Compound & Case & Theory & Remark & Energy of mixing from MgCl2 and MgBr2 as such sheets [meV/atom] \\
\hline
Mg2Br3Cl & sheet & WC & doubtful: it includes the strain energy of another functional's geometry & 11.88 \\